DFT results

α-quartz SiO2 (space group P3221, no. 154), Mg-P pair (MgSi–PSi), charge 0, spin 1/2, about C1 symmetry, nucleus: O with 1 Si at 1.58 Å and 1 Mg at 1.86 Å, 2.81 Å from the atom with the most spin | HSE (remark: HSE06, which gave the structure, may spread the hole too far) | ¹⁷O principal hyperfine coupling constant (smallest in magnitude) 3.62 MHz | ¹⁷O A-tensor eigenvalue of intermediate magnitude 4.01 MHz | ¹⁷O A-tensor eigenvalue of largest magnitude -63.3 MHz | core-polarisation term of the isotropic ¹⁷O HFCC 18.7 MHz
m-HfO2, Al-vacancy pair (AlHf–VO), charge 0, spin 1/2, on the O site with 3 Hf at a mean 2.08 Å, about C1 symmetry, nucleus: O with 3 Hf at 2.06 to 2.10 Å, 2.1 Å from the atom with the most spin | HSE | ¹⁷O principal hyperfine coupling constant (smallest in magnitude) -3.54 MHz | ¹⁷O A-tensor eigenvalue of intermediate magnitude -4.10 MHz | ¹⁷O A-tensor eigenvalue of largest magnitude -13.8 MHz | core-polarisation term of the isotropic ¹⁷O HFCC 1.33 MHz